DFT results

Ca₃In₂P₄ in No. 58 by r2SCAN => energy separation between the two highest valence bands 0.08 eV